{"compound": "Al4PAs2Sb", "space_group": "R3m", "method": "MACE-MPA-0 (machine-learned potential)", "Hill-averaged shear modulus G_H [GPa]": 32.29, "Young's modulus (Voigt–Reuss–Hill average) [GPa]": 84.79, "elastic stiffness coefficient c11 [GPa]": 125.0, "elastic stiffness coefficient c12 [GPa]": 52.93, "elastic stiffness coefficient c13 [GPa]": 47.31, "elastic stiffness coefficient c33 [GPa]": 134.8}
{"compound": "RhMoHfTa", "space_group": "P4mm", "method": "vdW-DF3-opt2", "remark": "doubtful", "average electron speed at the Fermi level [10⁵ m/s]": 3.241}
{"compound": "BaNa4P2", "space_group": "R-3m", "method": "PET-OMat-S+D3(BJ) (machine-learned potential)", "cell volume per atom [Å^3/atom]": 24.4}
{"compound": "AlGa3N2P2", "space_group": "P3m1", "system": "uniaxial strain ε = +0.75% along [11-20]", "method": "MS-PBEl", "calculated band-gap energy [eV]": 0.00}
{"compound": "Ca2AuO2Br", "space_group": "R-3m", "method": "PBEsol", "remark": "without LO-TO splitting", "highest-frequency Γ mode without LO–TO splitting [1/cm]": 602}
{"compound": "La2AgIn3", "space_group": "P3m1", "method": "PET-OMAD-S (machine-learned potential)", "ΔH_f [eV per atom]": -0.53}
{"compound": "paramontroseite vanadium dioxide", "system": "+1.2% biaxial strain parallel to (010)", "method": "PBEsol+U", "average DOS within approximately ±0.4 eV of the Fermi level [states/eV per atom]": 0.112, "spin polarization ratio near the Fermi energy [%]": 99.97, "maximum spin magnetic moment on a single atom [μ_B]": 1.087}
{"compound": "GaZn2NaO4", "space_group": "I-42m", "system": "+2% biaxial strain parallel to (110)", "method": "CHGNet 0.3.0 (machine-learned potential)", "cell volume per atom [Å^3/atom]": 13.1}
{"compound": "Al2AgTi", "space_group": "P4/mmm", "method": "PBEsol", "B_0 [GPa]": 118}
{"compound": "AlPdYSi2", "space_group": "I-4m2", "method": "PBEsol", "B_0 [GPa]": 125}
{"compound": "SnBrI3", "space_group": "P2_1", "method": "PET-OMAD-S+D3(BJ) (machine-learned potential)", "cell volume per atom [Å^3/atom]": 38.1}
{"compound": "IrCo3Nb4", "space_group": "I4/mmm", "system": "uniaxial strain ∥ [110]: -4.5%, transverse dimensions constant", "method": "HSE06", "average DOS within approximately ±0.2 eV of the Fermi level [states/eV per atom]": 0.720, "energy difference ΔE with respect to the unstrained lattice [meV/atom]": 28.50, "tension-positive uniaxial stress [GPa]": -14.69}
{"compound": "CdAg2SiSe3Te", "space_group": "Cm", "system": "-3% biaxial strain parallel to (100)", "method": "SOGGA", "cell volume per atom [Å^3/atom]": 25.0}
{"compound": "AuGeAs2", "space_group": "C2/m", "method": "PET-OMAD-S (machine-learned potential)", "cell volume per atom [Å^3/atom]": 19.6}
{"compound": "AlInPBi", "space_group": "Pmm2", "method": "r2SCAN", "ΔH_f [eV per atom]": -0.19}
{"compound": "ZnPtRuY2", "space_group": "Imm2", "method": "r²SCAN+rVV10", "calculated band-gap energy [eV]": 0.00}